Computed values

| Compound | Space group | System | Functional | Remark | Result |
|---|---|---|---|---|---|
| AsP | R-3m | - | r2SCAN+D3(BJ) | - | lattice constant a 3.529 Å; lattice constant c 22.29 Å; density 4.388 g/cm³; mean distance to the nearest neighbour 2.388 Å; mean spacing of the layers 3.714 Å |
| Bi3Sb3S2Te7 | P1 | As substituting for Te (site 1 of 7), 1 in 14 | rVV10 | - | computed widest gap near the Fermi level 0.272 eV; computed gap between filled and empty levels 0.000 eV |
| Co3NiAl4 intermetallic | P4/mmm | substitutional Cu impurity at the Co site (site 2 of 2), 1 in every 12 substituted | DFT-LDA | doubtful: it includes the strain energy of another functional's geometry | substitution energy 0.95 eV |
| Rh3Al intermetallic | P4/mbm | neutral Al on the Rh site (12-fold site), Al-rich case, periodic cell with 32 atoms | DFT (PBEsol) | - | formation energy -1.48 eV |
| RhPt2Zn intermetallic | I4/mmm | (100) surface plane, t_film = 7.7 Å | optPBE-vdW | - | work function 5.28 eV |
| Sr2OsH6 | Fm-3m | (110) surface, 10.7 Å film | AM05 | - | computed smallest direct gap 2.133 eV |
| Sr6NbO8 | I4/mmm | - | hybrid DFT (HSE06) | - | density of states within about 0.4 eV of the Fermi level 0.300 states/eV per atom |
| Ba4Sr4Ca5 | I4/m | - | hybrid DFT (HSE06) | doubtful: it includes the strain energy of another functional's geometry | formation energy 0.03 eV per atom |
| CdHg2Te3 | Pmm2 | Se substituting for Te (site 2 of 4), 1 in 12 | PET-OMat-S+D3(BJ) (machine-learned potential) | - | substitution energy -0.11 eV |
| Hf5CN4(110) slab | C2/m | t_film = 6.0 Å | DFT (PBEsol) | - | work function 3.56 eV |
| SrLa2Ag intermetallic | P4mm | - | DFT (r2SCAN) | - | formation energy -0.09 eV per atom |
| Ca2ZnGa4Al3 intermetallic | P-4m2 | - | hybrid DFT (HSE06) | - | density of states within about 0.4 eV of the Fermi level 0.177 states/eV per atom |
| Co6Ga5Al intermetallic | Cmmm | (010) surface plane, t_film = 18.1 Å | DFT (r2SCAN) | - | surface energy 1.66 J/m² |
| scandium nickel phosphide ScNi2P2 | P-3m1 | substitutional Zr impurity at the Sc site, 1 in every 6 substituted | AM05 | doubtful: it includes the strain energy of another functional's geometry | substitution energy -0.19 eV |
| Sr3LaIn4 intermetallic | P4/mmm | - | HSEsol | - | density of states within about 0.4 eV of the Fermi level 0.445 states/eV per atom |
| B6C | R-3m | substitutional As impurity at the C site, 1 in every 8 substituted | PET-OMAD-S (machine-learned potential) | - | substitution energy -0.34 eV |
| Cd2ZnS2Te(010) slab | Imm2 | t_film = 8.4 Å | HSE12+SOC | - | ionization energy 5.71 eV |
| ZrTiAg intermetallic | P4/nmm | (101) surface plane, t_film = 9.7 Å | r2SCAN+D3(BJ)-ATM | - | density of states within about 0.2 eV of the Fermi level 1.173 states/eV per atom |
| zirconium tantalum nitride ZrTa2N4 | Cmcm | - | r2SCAN+SOC | - | density of states within about 0.4 eV of the Fermi level 0.368 states/eV per atom |
| cesium sodium mercury fluoride CsNaHgF6 | P312 | - | vdW-DF3-opt2 | doubtful: it includes the strain energy of another functional's geometry | formation energy -1.86 eV per atom |
| NbTe3 | Cmcm | sheet, 2 layers | DFT-LDA | - | density of states within about 0.2 eV of the Fermi level 0.450 states/eV per atom |
| potassium lead tin selenide K2PbSn2Se4 | C2/m | substitutional Sb impurity at the Sn site, 1 in every 12 substituted | PET-OMAD-S (machine-learned potential) | - | substitution energy 0.68 eV |
| Ta12MoW5 intermetallic | Cm | mid pair | OFR2 | - | density of states within about 0.4 eV of the Fermi level 0.956 states/eV per atom |
| MoCu2Al6 | P-3m1 | W substituting for Mo, 1 in 4 | r2SCAN-L | - | density of states within about 0.4 eV of the Fermi level 0.411 states/eV per atom |